ZrBa<sub>4</sub>N<sub>4</sub> (P-1, no. 2); r²SCAN; volume: 22.6 Å³/atom
YPbSn (Cmcm); r²SCAN; volume: 27.6 Å³/atom